crystal	space group	functional	nearest neighbours (Nb–Cl) [Å]	nearest neighbours (Fr–Cl) [Å]
cubic NbFr₂Cl₆	Fm3̄m, #225	r2SCAN+rVV10	2.43	3.67